MgAg2SiS4 (space group I-42m)
functional: r2SCAN+rVV10
remark: with most of the surface rearranged
area fraction of {001} facets in the Wulff shape: 20 %

Mo8Ta (space group I4/mmm)
functional: RPBE
E_ads(H) from RPBE: -0.711 eV
DFT-RPBE CO adsorption energy: -1.53 eV
RPBE adsorption energy of H relative to that of CO: 0.82 eV

(10-10)-oriented SnPt2Y surface (space group P6_3/mmc)
functional: r2SCAN+rVV10
E_surf: 1.7 J/m²

Fe5Ho3O12 garnet
functional: r2SCAN+U
remark: 4f moments left out
maximum local magnetic moment: 3.97 Bohr magnetons
magnetization: 0.25 T
min(E_non-FM) − E_FM: -191 meV per magnetic atom
lab value: ordered moment = 8 μB (garnet, for Ho), saturation magnetisation = 0.098 T (garnet, 298 K)